DFT results

## VCo$_8$ [#139]
DFT-PBEsol results
remark: doubtful
net spin moment: 1.1 Bohr magnetons per atom

## scheelite-type YVO$_4$ [#88], neutral vanadium-on-Y antisite, 24-atom cell
DFT-r2SCAN results
average nearest-neighbor outward relaxation at the defect site: -0.043 angstrom
largest displacement of a host atom: 0.147 angstrom

## WCo$_5$Pt$_6$ [#65], (010) slab, 11.3 Å film
DFT-HSE06 results
net spin moment: 1.0 Bohr magnetons per atom

## Ru$_2$IrSi$_3$ [#123], neutral missing Ir atom, 24-atom cell, from the pure elements
DFT-PBEsol results
E$_{form}$: 0.5 eV

## Zn$_3$SSe$_2$ [#156], neutral H in an interstitial position, 36-atom cell
DFT-HSE06 results
calculated widest DOS gap near the Fermi level E$_F$: 1.258 eV
calculated gap between the highest occupied and lowest unoccupied levels: 0.975 eV
total spin magnetic moment of the cell: 1 μ_B
maximum local spin moment: 0.234 μ_B

## SrMnSb2 [P4/nmm], (101) surface, 12.2 Å film
HSEsol results
remark: not the ground state
calculated bandgap: 0.0 eV

## Ga$_2$STe$_2$ [#44], (100) slab, 12.3 Å film
DFT-PBEsol results
surface energy γ: 0.4 J m-2

## Cd$_2$HgZn$_3$S$_6$ [#6], neutral Hg self-interstitial, 24-atom cell
DFT-r2SCAN results
largest displacement of a host atom: 1.809 angstrom

## ZrTa$_2$Nb$_3$ [#123], (110) slab, 9.3 Å film
TM results
work function Φ: 4.6 eV

## C [#227], Cl at a substitutional site, 1 in 54
DFT-HSE06 results
remark: doubtful
total spin magnetic moment of the cell: 0.500 μ_B
maximum local spin moment: 0.061 μ_B

## MnFeB$_2$ [#38], neutral Mn-on-Fe antisite, 24-atom cell
PBEsol+DMFT results
largest long-lived d-shell local moment in the paramagnetic state: 1.485 μ_B
instantaneous d-shell moment (maximum over sites): 2.350 μ_B

## CrPd6Zn [Pmmm], Pt substituting for Pd (next to 2 Cr, 8 Pd and 2 Zn), 1 in 24
DFT-r2SCAN results
ΔE$_{sub}$: -0.2 eV

## ScTa$_2$Ru [#71], (010) slab, 6.7 Å film
DFT-HSE06 results
work function Φ: 4.5 eV

## Ca$_4$PbTe$_5$ [#139], (100) slab, 6.7 Å film
DFT-r2SCAN results
E$_{vac}$ − E$_{VBM}$: 4.2 eV

## SrAu$_2$Ga$_2$Sn, (11-20)-oriented film, about 9 Å thick, with Ag for the outermost Au
DFT-PBEsol results
work function Φ: 3.8 eV

## LaCu2Bi2S2O4 [I4/mmm], neutral Cu-on-S antisite, 33-atom cell
r2SCAN+D3(BJ)-ATM results
electronic density of states near the Fermi level (within about 0.4 eV): 0.313 states/eV per atom

## ordered In$_{0.25}$Ga$_{0.25}$Al$_{0.5}$N [#121]
DFT-HSE06 results
calculated widest DOS gap near the Fermi level E$_F$: 3.143 eV
calculated gap between the highest occupied and lowest unoccupied levels: 3.143 eV

## MgLaPt [#129]
DFT-r2SCAN results
a-axis length: 4.254 angstrom
unit cell dimension c: 7.817 angstrom

## NaLi$_2$LaBi$_2$ [#12], Mg at the Na position, 1 in 4
DFT-r2SCAN results
a-axis length: 8.312 angstrom
lattice constant b: 4.806 angstrom
unit cell dimension c: 7.697 angstrom
⟨d⟩ from the doped site to its 14 NNs: 3.273 angstrom
ΔV/V (per-atom volumes): -1.511 %

## Zr2MnRh [P4/mmm], (110) surface, 11.3 Å film
DFT-PBEsol results
work function Φ: 4.1 eV

## Pb$_7$Se$_3$Te$_4$ [#8]
DFT-r2SCAN results
calculated widest DOS gap near the Fermi level E$_F$: 0.737 eV
calculated gap between the highest occupied and lowest unoccupied levels: 0.737 eV

## Ca$_2$PtAl$_3$ [#194]
DFT-HSE06 results
electronic density of states near the Fermi level (within about 0.4 eV): 0.278 states/eV per atom

## Cu$_4$Zn$_3$ [#148], Cd at the Zn position, 1 in 12
WC results
electronic density of states near the Fermi level (within about 0.4 eV): 0.271 states/eV per atom

## Sr$_2$CaPbSe$_4$ [#10], neutral missing Sr atom (site 2 of 2), 32-atom cell, from the pure elements
MACE-MPA-0 (machine-learned potential) results
E$_{form}$: 4.7 eV

## CsBaIrH$_6$ [#216], (110) slab, 11.7 Å film
rSCAN results
electron affinity χ: 1.2 eV

## MgRu2Ge2 [I4/mmm], Pb substituting for Mg, 1 in 5
DFT-HSE06 results
electronic density of states near the Fermi level (within about 0.4 eV): 0.257 states/eV per atom

## CoCuAl$_3$ [#160], neutral missing Al atom (next to 9 Al and 3 Cu), 35-atom cell, from the pure elements
SevenNet-l3i5 (machine-learned potential) results
E$_{form}$: 0.6 eV

## VMo [#227], (110) slab, 12.9 Å film
DFT-r2SCAN results
mean nearest-neighbour (NN) spacing: 2.601 angstrom
distance between the top and bottom atomic planes of the slab: 10.70 angstrom
min. internuclear distance: 2.571 angstrom

## La$_2$Rh$_2$Pd, (100)-oriented film, about 9 Å thick (on the ordered crystal's own axes)
DFT-r2SCAN results
work function Φ: 3.0 eV

## Lu$_2$MnSe$_4$ [#227], S at the Se position, 12.5% S
PBEsol+DMFT results
largest long-lived d-shell local moment in the paramagnetic state: 4.790 μ_B
instantaneous d-shell moment (maximum over sites): 4.813 μ_B

## FeIr$_3$ [#221], Mo at the Fe position, 25% Mo
DFT-PBEsol results
electronic density of states near the Fermi level (within about 0.4 eV): 1.006 states/eV per atom
DOS spin polarization near E$_F$: 11.35 %
total spin magnetic moment of the cell: 9.64 μ_B
maximum local spin moment: 2.754 μ_B

## ordered In$_{0.8}$Al$_{0.2}$P$_{0.4}$As$_{0.6}$ [#8], (010) slab, 4.2 Å film
HISS results
calculated bandgap: 2.6 eV